Computed values

HfO$_{2}$:La,Y (antipolar Pbca, La = 3.12% of cations, Y = 3.12% of cations, compensating V_O = 1.56% of O sites), stress-free, one quasi-random Hf30LaYO63 cell
functional: r2SCAN+rVV10
effective coordination number of La: 6.3
mean bond length of La: 2.399 Å
effective coordination number of Hf: 6.7
mean bond length of Hf: 2.131 Å
effective coordination number of Y: 6.8
mean bond length of Y: 2.262 Å

polar o-HfO$_{2}$ with 6.25% of the cations replaced by La and 1.56% of the O sites left vacant as compensation, clamped to the polar phase's (001) plane at +3% biaxial strain, in its own lowest orientation, one quasi-random Hf30La2O63 cell
functional: r2SCAN+rVV10
effective coordination number of La: 6.5
mean bond length of La: 2.408 Å
effective coordination number of Hf: 6.3
mean bond length of Hf: 2.132 Å
effective coordination number of O: 3.2
mean bond length of O: 2.139 Å